r²SCAN+rVV10 gives the (110) facet of monoclinic C₁₂H₈MnN₄S₂ (space group C2/c, monoclinic) (top layer 2 H (out of C₃H₂NS), then 2 C, C₂H₂, CNS, H, H, CH, C₃NS (out of C₃H₂NS) and C, from the bulk band edges) a VBM depth below vacuum of 4.2 eV.
r2SCAN predicts that hole self-trapping in orthorhombic antiperovskite Ca₃SiO (space group Pnma, orthorhombic) (remark: no self-trapped carrier was found) has an energy gain of the trapped state over the delocalized state of 0.00 eV.